First-principles data

r²SCAN predicts that a (001)-oriented surface of monoclinic MnCu<sub>2</sub>Zn<sub>6</sub> [C2/m, #12] (slab thickness = 11.3 Å) (remark: not the ground state) has a magnetic moment of 0.41 μB/atom.
WC predicts that a (100)-oriented surface of tetragonal BaFeRhAs<sub>2</sub> [I-4m2, #119] (slab thickness = 6.0 Å) has a magnetic moment of 0.41 μB/atom.
HSE06 predicts that a (100)-oriented surface of tetragonal Mn<sub>2</sub>Fe<sub>5</sub>Al [I4/mmm, #139] (slab thickness = 9.7 Å) (remark: doubtful: the run may have ended in a false, metastable or unconverged electronic or spin state) has a magnetic moment of 2.51 μB/atom.
r²SCAN gives a (111)-oriented surface of cubic PuGe<sub>3</sub> [Pm-3m, #221] (slab thickness = 4.8 Å) (remark: not the ground state) a magnetic moment of 1.39 μB/atom.